Calculated properties

crystal, space group, system, theory, remark, result
N vacancy near the interface of pseudomorphic Al₀.₅Ga₀.₅N on GaN(0001), -, "1.6 Å into the GaN from interface 1, the Ga face, (0001), of GaN against Al0.5Ga0.5N, total charge +2, reaction: H in the N vacancy → the vacancy + H on a nearby anion", HSE06 + transition-state theory with a kT/h prefactor, one path at one site in one model; not checked against measurements, log10 of the zero-point-corrected forward rate per second (at 125 °C) -16.8; log10 of the zero-point-corrected forward rate per second (at 400 °C) -4.5; log10 of the zero-point-corrected reverse rate per second (at 125 °C) 2.1; log10 of the zero-point-corrected reverse rate per second (at 400 °C) 6.8
reaction NH₃* + Cl* → NH₂* + HCl* on Al-terminated D023-ZrAl₃(110), -, -, rev-vdW-DF2, not checked against measurements, reaction energy (each species adsorbed separately) 0.97 eV
amorphous Ga-Zn mixed oxide with a molar Ga-to-Zn ratio of 2:1, -, "O atom (bonded to 2 Ga and 2 Zn; to 2 Ga and 1 Zn without the defect; 3.26 Å from the defect) at interstitial H (charge +1; as a hydroxyl; nearest metals Ga at 2.3 Å, Zn at 2.6 Å, Zn at 2.6 Å, Ga at 3.0 Å and Zn at 3.3 Å)", DFT-r2SCAN, "not checked against measurements; a learned potential made the glass; without the cell's charged background, about 0.2 eV higher per unit of positive charge; with the core hole its sign may differ", initial-state O 1s binding-energy shift (relative to its element's mean in the defect-free film) 0.29 eV; initial-state O 1s binding-energy shift (relative to the same atom without the defect) 0.33 eV
"α-Al₂O₃ (0001) (hydroxylated, bridging OH: 15.3 nm⁻²)", -, "Cl atom (in Cl3Ta; bonded to Ta; accepting an H bond from O; one of 2 alike) of the adsorbed product of the step O-H* + O-TaCl4* → (O)2TaCl3* + HCl (earlier: TaCl5 binds at O-H and loses Cl as HCl), surface concentration Γ = 0.73 nm⁻²", r²SCAN ΔSCF on r²SCAN+rVV10 geometries, not checked against measurements; the product may have lower forms, "core-level Cl 2p3/2 binding-energy shift (relative to Cl bonded to Ta in gaseous TaCl5, a mean over 5 such atoms) -3.37 eV; initial-state part of the Cl 2p3/2 shift (relative to Cl bonded to Ta in gaseous TaCl5, a mean over 5 such atoms) -2.69 eV; final-state (screening) part of the Cl 2p3/2 shift (relative to Cl bonded to Ta in gaseous TaCl5, a mean over 5 such atoms) -0.68 eV"
otherwise H-terminated Si(110), -, "reaction AsH2* + H* → AsH* + H2(g) (elimination from an adsorbed fragment; the group's H leaves with the other site's H) at two bonded surface atoms (Ge-AsH2 and Ge-H), simulation box cross-sectional area: 1.25 nm2", transition-state theory on RPBE//r²SCAN+rVV10, not checked against measurements, log10 of the rate constant of crossing the barrier in s⁻¹ (400 °C) 2.3; log10 of the rate constant of crossing the barrier in s⁻¹ (600 °C) 5.0; log10 of the rate constant of crossing the barrier in s⁻¹ (800 °C) 6.7; log10 of the rate constant of crossing the barrier in s⁻¹ (1000 °C) 7.9
2H-molybdenum(IV) selenide, -, Rh substituting for Mo, DD-RSH-CAM, -, "distance from the Rh atom to its nearest neighbour, Se (charge +1) 2.43 Å; displacement of the Rh atom from the lattice site (charge +1) 0.29 Å; distance from the Rh atom to its nearest neighbour, Se (charge 0) 2.44 Å; displacement of the Rh atom from the lattice site (charge 0) 0.27 Å; distance from the Rh atom to its nearest neighbour, Se (charge -1) 2.44 Å; displacement of the Rh atom from the lattice site (charge -1) 0.28 Å"
a free-standing (101) film of 6 cation layers cut from anatase (I41/amd) TiO2, -, "2×1 cell, bare, doped with 2 Sm for Ti and 1 O vacancy per 39 Å² cell, dopants in the second cation layer", r²SCAN+rVV10, this method missed its lab check, segregation energy from the film's middle (negative if favorable) -0.226 eV per Sm
anatase titanium(IV) oxide, -, "Mg-Y pair (Mg_Ti–Y_Ti), charge -1, atom: Mg with 6 O at 1.91 to 2.10 Å, part of the defect", r²SCAN ΔSCF, "such values missed their lab check, which had only other elements; the frozen core may make Mg's shifts 10 to 20% too large", core-level Mg 2p binding-energy shift (relative to Mg on Ti's site at charge -2) 0.18 eV; initial-state part of the Mg 2p shift (relative to Mg on Ti's site at charge -2) 0.18 eV; final-state (screening) part of the Mg 2p shift (relative to Mg on Ti's site at charge -2) 0.00 eV
TaAl₃ (tantalum trialuminide), I4/mmm, "D022 lattice held at a constant hydrostatic pressure of 4 GPa and strained in tension along [001], other stresses relaxed, stress and strain counted from the state at pressure", RPBE, not checked against measurements; in r2SCAN an instability sets in before the peak, ideal tensile strength (first peak of the true stress) 32.5 GPa; engineering tensile strain at the peak stress 25 %
clean AlN(10-10), -, "reaction SiH4(g) → SiH3* + H* (dissociative adsorption; SiH3 goes to the Al atom and H to the N atom) at two top atoms that face each other across a trough (bare Al and bare N), 1.23 nm² cell", transition-state theory on rev-vdW-DF2//r²SCAN+rVV10, r2SCAN+rVV10 missed its lab check on barriers, "log10 of the rate of crossing the barrier in s⁻¹ (from the gas at 1 Torr, per free site, 1100 °C) 3.3; log10 of the rate of crossing the barrier in s⁻¹ (from the gas at 1 Torr, per free site, 1350 °C) 3.4; log10 of the rate of crossing the barrier in s⁻¹ (from the gas at 1 Torr, per free site, 1600 °C) 3.5; log10 of the rate constant of crossing the barrier in s⁻¹ (from the adsorbed state, 1100 °C) 10.8; log10 of the rate constant of crossing the barrier in s⁻¹ (from the adsorbed state, 1350 °C) 11.1"
bixbyite In2O3, Ia-3, "N on O's site next to a vacancy of In, charge +1, spin 1/2, on the In site with 6 O at a mean 2.19 Å, about C1 symmetry, nucleus: In with 5 O at 2.09 to 2.24 Å, 3.45 Å from the atom with the most spin", r²SCAN on HSE06 geometries, this charge is never the stable one; the isotropic part lacks core polarization, isotropic ¹¹⁵In hyperfine coupling a 11.4 MHz; axial ¹¹⁵In hyperfine coupling b (A∥ = a + 2b) 0.98 MHz
"intermediate in the aqueous oxidation of the Si-Si bond of SiH-Si at a corner of a ten-atom cage cut from silicon and capped with H, as on a (111) face (a cluster model of silicon) by H2O2 with NH3", -, "3 further explicit waters, etchant at 1 mol/L, its parts already together, multistep oxidation; at this point: with the bond whole", B3LYP-D4/C-PCM, -, Si-Si distance (bond to the leaving group) 2.367 Å
a free-standing (001) film of 5 cation layers cut from polar orthorhombic (Pca21) ZrO2, -, "polar axis c, bare, faces named by its polarization as cut", r²SCAN+rVV10, "this method missed its lab check; the film left that phase as it relaxed, and what it became depends on the search", change from the bulk in the spacing between cation layers 3 and 4 (counted from the polarization's positive face) 4.0 %; change from the bulk in the spacing between cation layers 4 and 5 (counted from the polarization's positive face) 7.3 %
bare iridium (111) substrate, -, "band of the symmetric C-H stretch of CH3 bonded to N (5 modes per cell) at the reacting site after the step Ti(NMe2)4 → Ti(NMe2)3* + NMe2*, computational cell 1.0 nm² in area", rev-vdW-DF2, not checked against measurements; the product may have lower forms, "infrared intensity (per cell, field normal to the surface) 110 km/mol"
am-HfO₂ with a surface OH concentration of 6.7 per nm², -, "surface O atom (bonded to 2 Hf, and to Hf of the adsorbate; 1.5 Å below the adsorbate-free surface's top heavy atom) beside the adsorbed product of the step O-H* + O-Hf(C5H5)(NMe2)2* → (O)2Hf(C5H5)(NMe2)* + HNMe2 (earlier: HfCp(NMe2)3 binds at O-H and loses NMe2 as HNMe2), surface concentration Γ = 0.84 nm⁻²", r²SCAN+rVV10, "one small patch, and a learned potential made the glass; the product may have lower forms", shortest bond length O-Hf 2.04 Å; longest bond length O-Hf 2.23 Å; bond length O-Hf (to the adsorbate) 2.10 Å
NbCl₅ adsorbed on Si-terminated NbSi₂(101̄2) precovered with 16.9 Nb per nm², -, slab area 1.53 × 10⁻¹⁴ cm² per cell, rev-vdW-DF2, the surface itself rearranges; the layer rearranges into a lower form than its reference; an adsorbed state may be short-lived; it may split as it lands; the layer is metastable, net Bader charge on the adsorbate -2.11 e; work function change on adsorption 0.58 eV; highest harmonic wavenumber of the adsorbate 312 cm-1
ZrF₄ in amorphous form, -, "reaction Zr* + 4 F* + 3 Hacac(g) → Zr vacancy + ZrF(acac)3(g) + 3 HF(g) at a top Zr atom (originally bonded to 6 F), periodic surface cell, 1.39 nm² in area", r²SCAN+rVV10, this method missed its lab check on which materials etch; one site of one small amorphous model, overall reaction energy per atom removed 2.77 eV
a-InGaZnO₄ (cooling rate 270 K/ps), -, "Zn atom (bonded to 4 O; 2.53 Å from the defect) at an O vacancy (charge +2; the missing O was bonded to 1 In, 1 Ga and 1 Zn; nearest metals Zn at 1.9 Å, In at 2.2 Å, Zn at 2.5 Å, Ga at 3.1 Å and Zn at 3.4 Å)", DFT-r2SCAN, "not checked against measurements; a learned potential made the glass; includes a lasting rearrangement of the glass; without the cell's charged background, about 0.2 eV higher per unit of positive charge; with the core hole its sign may differ", initial-state Zn 1s binding-energy shift (relative to its element's mean in the defect-free film) 0.37 eV; initial-state Zn 1s binding-energy shift (relative to the same atom without the defect) 0.48 eV
wurtzite ZnO, P63mc, "Ag on Zn's site next to Si on Zn's site, charge +2, spin 1/2, about C1 symmetry, nucleus: Zn with 4 O at 1.94 to 2.13 Å, 3.39 Å from the atom with the most spin", PBEsol on HSE06 geometries, the isotropic part lacks core polarization, isotropic ⁶⁷Zn hyperfine coupling a -6.09 MHz; axial ⁶⁷Zn hyperfine coupling b (A∥ = a + 2b) -1.37 MHz
"aqueous AlF₂(H₂O)-OAl(OH)₂(H₂O) + H₂O₂ reaction (Al–O cleaved, etchant O–O bond preserved, Al₂O₃ cluster model)", -, "3 extra explicit H2O, [etchant] = 1 M, incoming ligand coordinates to the metal first", LC-ωPBE-D3(BJ)/SMD//B3LYP-D4, "this method missed its lab check; includes the metal's uptake of water; the metal may hold too few waters; forms with a further bridge, which can be much lower, were left out", Gibbs energy of the product complex relative to the separated reactants (25 °C) 3.4 kJ/mol
otherwise bare InN(101̄0), -, "reaction Cl* + H* → HCl(g) (recombinative desorption) at two top atoms that face each other across a trough (In-Cl and N-H), slab model with a 1.61 nm² lateral cell", r²SCAN+rVV10, this method missed its lab check on barriers; no saddle was found, activation barrier 3.14 eV
"the aqueous oxidation of the Ge-Si bond of Ge(OH)2-Si on an edge of a ten-atom cage cut from silicon and capped with H, as on a (100) face, with Si elsewhere (a cluster model of SiGe) by H2O2", -, "3 further explicit waters, etchant at 1 mol/L, multistep oxidation", ωB97M-V/SMD//B3LYP-D4, this method missed its lab check; ωB97M-V's barriers for Ge and SiGe are far above those from measured etch rates, gas-phase electronic part of the Gibbs energy barrier at 25 °C -48.4 kJ/mol; continuum solvation part of the Gibbs energy barrier at 25 °C 77.4 kJ/mol; zero-point part of the Gibbs energy barrier at 25 °C 0.4 kJ/mol; thermal enthalpy part of the Gibbs energy barrier at 25 °C 0.2 kJ/mol; entropic (-TΔS) part of the Gibbs energy barrier at 25 °C 55.0 kJ/mol
"H-saturated Si(100)-(2×1) dimer surface, one H per dimer atom", -, "reaction Si-H* + B2H6 → Si-B2H5* + H2 (ligand exchange on a hydrogen-ended surface), slab model with a 1.18 nm² lateral cell", ωB97M-V//r²SCAN+rVV10 with a CCSD(T) cluster correction, not checked against measurements; other bonds change too, activation barrier (largest rise from a minimum to a saddle) 1.60 eV; reverse barrier (largest rise from a minimum to a saddle) 1.41 eV
single Mo adatom at a densely packed step edge of Pd(100), -, -, DFT-PBEsol, "the same calculation in r2SCAN+rVV10 missed its lab check on barriers; the adatom is metastable, as it's lower once it enters or rearranges the surface; it may sink or react before it hops; a lower route may have been missed", "barrier for descending the step by exchange, from its upper edge 1.807 eV"